Computed values

Rb2TlBiF6 [I4/m, tetragonal] / r2SCAN / calculated lowest direct bandgap: 4.03 eV
durangite (NaAl(AsO4)F) / r2SCAN / frequency of the highest optical mode at q = 0 neglecting LO–TO splitting: 919 cm⁻¹ / Raman shift of the strongest line from 700 to 1400 cm⁻¹: 908 cm⁻¹ / Raman scattering efficiency of the strongest peak in the 700–1400 cm⁻¹ range: 81.0 10⁻⁹ per cm and steradian / total Raman scattering efficiency in the 700–1400 cm⁻¹ range (excluding LO modes): 126.4 10⁻⁹ per cm and steradian / peak area of the strongest Raman mode in the 700–1400 cm⁻¹ region normalized to the area of the entire spectrum: 36 %